{"compound": "InGa₂PSbAs", "space_group": "#1", "method": "GGA-PBEsol", "ΔE_mix vs. Imm2 InGa₂PAs₂ and Imm2 InGa₂PSb₂ [meV atom⁻¹]": 9.851}